Within r2SCAN meta-GGA, Pd6Cu5As [Immm] is found to have an interband ε2 at 0.5 eV of 69, an interband ε2 at 0.75 eV of 48, an interband ε2 at 1 eV of 39, an interband ε2 at 1.25 eV of 31, an interband ε2 at 1.5 eV of 27 and an interband ε2 at 2 eV of 18.